Calculated properties

Crystal	Symmetry	Theory	Result
LaNbS₄	Pnna	r2SCAN+rVV10	total magnetic moment per atom 0.00 Bohr magnetons per atom
Ba₂O₆Ru	P3̄m1	r2SCAN meta-GGA	computed minimum direct band gap 0.70 eV
BaOZn	Cmcm	r2SCAN meta-GGA	mean atomic volume 20.7 Å^3/atom
ScRuN	Amm2	r2SCAN meta-GGA	E_form -1.22 eV per atom
CaFe₈In₄O₂₄V₂	P3̄m1	r2SCANh	ρ_calc 5.10 g/cc; energy relative to the most stable decomposition products 39 meV/atom
LiYTeS	R3m	AFQMC on cohesion (against r2SCAN+rVV10)	cohesive energy correction ΔE_coh from AFQMC -0.01 eV per atom
FePd2Al3	P-3m1	r2SCAN meta-GGA	shear modulus μ 74 GPa; Young modulus 191 GPa
O₁₂Ru₂Sr₄Te	C2/m	r2SCAN meta-GGA	ρ_calc 5.90 g/cc; energy relative to the most stable decomposition products 28 meV/atom; atomization energy per atom 5.06 eV per atom
BC₆N	R3m	HSE06 hybrid DFT	computed energy gap 4.99 eV
NaMg3Fe2H12	Pn-3m	r2SCAN meta-GGA	E_form -0.22 eV per atom
FeGe₂Mn	Pmm2	r2SCAN meta-GGA	ρ_calc 7.20 g/cc; energy relative to the most stable decomposition products 60 meV/atom; atomization energy per atom 3.97 eV per atom; total density of states (TDOS) at EF 0.44 per eV per atom
HfRe₆Zn₂Zr₃	P3m1	r2SCAN meta-GGA	shear modulus μ 87 GPa; Young modulus 232 GPa